DFT results

ordered RuGe0.75Sn0.25 [R3], (0001) in-plane biaxial strain of +0.8% by vdW-DF-cx => volume 15.4 Å³/atom